DFT results

r²SCAN run on SrLa2SnO6 (space group No. 148) finished: cell parameter a = 6.122 Å, c lattice constant = 14.45 Å, crystallographic density D_x = 6.162 g cm⁻³, mean NN distance = 2.173 Å, shortest Sr–X distance (X in the first shell) = 2.458 Å, longest Sr bond length in the first coordination shell = 2.458 Å
r²SCAN run on wurtzite ZnS finished: cell parameter a = 3.804 Å, c lattice constant = 6.245 Å, crystallographic density D_x = 4.134 g cm⁻³, mean NN distance = 2.333 Å, shortest Zn–X distance (X in the first shell) = 2.333 Å, longest Zn bond length in the first coordination shell = 2.335 Å; vs experiment: a = 3.85, c = 6.29 Å (wurtzite), density 4.09 g/cm³ (wurtzite 2H, X-ray density)
r²SCAN run on In2NP (space group No. 156), pressurized to 1 GPa finished: cell parameter a = 3.830 Å, c lattice constant = 18.99 Å, crystallographic density D_x = 5.670 g cm⁻³, mean NN distance = 2.280 Å, shortest N–X distance (X in the first shell) = 2.151 Å, longest N bond length in the first coordination shell = 2.283 Å
r²SCAN run on Ca6S5Se (space group No. 12) finished: cell parameter a = 7.026 Å, b = 12.17 Å, c lattice constant = 7.025 Å, crystallographic density D_x = 2.814 g cm⁻³, mean NN distance = 2.839 Å, β angle of the conventional unit cell = 109.5 °
GGA-PBEsol run on Li4AgAu3S4 (space group No. 12) finished: cell parameter a = 12.44 Å, b = 6.697 Å, c lattice constant = 6.046 Å, crystallographic density D_x = 6.369 g cm⁻³, mean NN distance = 2.357 Å, β angle of the conventional unit cell = 117.8 °
HSE run on AuAgCl6 (space group No. 148), (0001) in-plane biaxial strain of -0.5% finished: cell parameter a = 6.357 Å, c lattice constant = 17.29 Å, crystallographic density D_x = 4.262 g cm⁻³, mean NN distance = 2.386 Å, shortest Ag–X distance (X in the first shell) = 2.729 Å, longest Ag bond length in the first coordination shell = 2.729 Å
r²SCAN run on Mg2OS (space group Pmmn), at 4 GPa finished: cell parameter a = 3.463 Å, b = 3.954 Å, c lattice constant = 7.757 Å, crystallographic density D_x = 3.023 g cm⁻³, mean NN distance = 2.121 Å, shortest S–X distance (X in the first shell) = 2.502 Å
r²SCAN run on anti-CdI2-type Ti2O, +1% axial strain in the [1-100] direction finished: cell parameter a = 2.973 Å, c lattice constant = 4.798 Å, crystallographic density D_x = 5.082 g cm⁻³, mean NN distance = 2.137 Å, shortest Ti–X distance (X in the first shell) = 2.137 Å, longest Ti bond length in the first coordination shell = 2.150 Å; vs experiment: unstrained Ti2O (hexagonal, P-3m1): a = 2.959, c = 4.845 Å, density 5 g/cm³ (X-ray density)
r²SCAN run on Sn2PbSi (space group I-42d), -2% uniaxial strain along [110] finished: cell parameter a = 6.332 Å, c lattice constant = 12.75 Å, crystallographic density D_x = 6.146 g cm⁻³, mean NN distance = 2.680 Å, shortest Sn–X distance (X in the first shell) = 2.612 Å, longest Sn bond length in the first coordination shell = 2.901 Å
r²SCAN+D3(BJ) run on 1T-SiTe2, -2% axial strain in the [11-20] direction finished: cell parameter a = 3.795 Å, c lattice constant = 6.748 Å, crystallographic density D_x = 5.682 g cm⁻³, mean NN distance = 2.696 Å, shortest Si–X distance (X in the first shell) = 2.696 Å, longest Si bond length in the first coordination shell = 2.721 Å; vs experiment: unstrained SiTe2 (phase not stated): density 4.39 g/cm³
GGA-PBEsol run on In2CuSn (space group No. 6) (remark: doubtful: the k-mesh, or the interpolation on it, may be too coarse) finished: cell parameter a = 3.166 Å, b = 3.167 Å, c lattice constant = 8.602 Å
r²SCAN run on Co2RuSi2 (space group No. 139), (001) in-plane biaxial strain of +2% finished: cell parameter a = 3.551 Å, c lattice constant = 9.771 Å, crystallographic density D_x = 7.417 g cm⁻³, mean NN distance = 2.308 Å, shortest Co–X distance (X in the first shell) = 2.194 Å, longest Co bond length in the first coordination shell = 2.511 Å
r²SCAN run on Na2In3Br5 (space group No. 12) finished: cell parameter a = 14.61 Å, b = 4.442 Å, c lattice constant = 11.50 Å, crystallographic density D_x = 4.083 g cm⁻³, mean NN distance = 3.034 Å, β angle of the conventional unit cell = 120.5 °
r²SCAN+D3(BJ) run on InS (space group No. 160) finished: cell parameter a = 3.870 Å, c lattice constant = 24.39 Å, crystallographic density D_x = 4.625 g cm⁻³, mean NN distance = 2.521 Å, shortest S–X distance (X in the first shell) = 2.520 Å, longest S bond length in the first coordination shell = 2.521 Å; vs experiment: InS (Pnnm): density 5.18 g/cm³
r²SCAN run on Zr2NbC2N (space group No. 164) finished: cell parameter a = 3.257 Å, c lattice constant = 7.913 Å, crystallographic density D_x = 7.158 g cm⁻³, mean NN distance = 2.285 Å
r²SCAN run on AlSiP (space group No. 160) finished: cell parameter a = 3.852 Å, c lattice constant = 28.66 Å, crystallographic density D_x = 2.328 g cm⁻³, mean NN distance = 2.335 Å, shortest Si–X distance (X in the first shell) = 2.285 Å, longest Si bond length in the first coordination shell = 2.484 Å
HSE run on Ba2LaRuO6 (space group No. 148), +1% axial strain in the [0001] direction (remark: not the ground state) finished: cell parameter a = 6.040 Å, c lattice constant = 14.78 Å, crystallographic density D_x = 6.512 g cm⁻³, mean NN distance = 2.153 Å, shortest La–X distance (X in the first shell) = 2.353 Å, longest La bond length in the first coordination shell = 2.353 Å
r²SCAN+D3(BJ) run on ZrSnSe2Te2 (space group C2/m) finished: cell parameter a = 6.752 Å, b = 3.899 Å, c lattice constant = 12.92 Å, crystallographic density D_x = 6.082 g cm⁻³, mean NN distance = 2.812 Å, average bond length from Zr to its 6 closest atoms = 2.888 Å
r²SCAN run on CsNO2 (space group No. 8) (remark: doubtful: two programs disagree under PBEsol) finished: cell parameter a = 7.529 Å
rVV10 run on Pt2Te2ClF3 (space group No. 1) finished: cell parameter a = 3.929 Å, b = 6.565 Å, c lattice constant = 6.737 Å, crystallographic density D_x = 7.411 g cm⁻³, mean NN distance = 2.186 Å
r²SCAN+rVV10 run on AlBN2 (space group No. 8), (100) in-plane biaxial strain of +1% finished: cell parameter a = 5.622 Å, b = 2.737 Å, c lattice constant = 4.861 Å, crystallographic density D_x = 3.022 g cm⁻³, mean NN distance = 1.592 Å, shortest B–X distance (X in the first shell) = 1.500 Å
r²SCAN run on Ba2Zn2GeSn (space group No. 187) finished: cell parameter a = 4.556 Å, c lattice constant = 9.928 Å, crystallographic density D_x = 5.553 g cm⁻³, mean NN distance = 2.937 Å
r²SCAN run on LaAuAgGe2 (space group No. 119) finished: cell parameter a = 4.398 Å, c lattice constant = 10.79 Å, crystallographic density D_x = 9.378 g cm⁻³, mean NN distance = 2.709 Å
GGA-PBEsol run on Ga3AlAs2Sb2 (space group No. 156), (11-20) in-plane biaxial strain of -2% finished: cell parameter a = 4.111 Å, c lattice constant = 13.40 Å, crystallographic density D_x = 5.240 g cm⁻³, mean NN distance = 2.492 Å, shortest Sb–X distance (X in the first shell) = 2.565 Å, longest Sb bond length in the first coordination shell = 2.620 Å